HSE06 hybrid DFT gives the (0 1 0) face of iridium telluride (IrTe$_5$) (C2/m) (6.1 Å thick) a theoretical electronic band gap of 0.00 eV.